Simulation summary

When a hexagonal ScNiAl(11$\bar{2}$0) slab (P$\bar{6}$2m) (no spin) is calculated with r²SCAN, the specific surface energy is 1.75 J/m^2.